{"compound": "post-perovskite magnesium metagermanate", "space_group": "Cmcm", "system": "(001) plane strained biaxially by +0.5%", "method": "LDA", "remark": "doubtful", "hole mass (harmonic mean over directions) [m_e]": 1.666}
{"compound": "indium selenobromide", "space_group": "P3m1", "method": "rev-vdW-DF2", "remark": "doubtful", "hole mass (harmonic mean over directions) [m_e]": 0.499}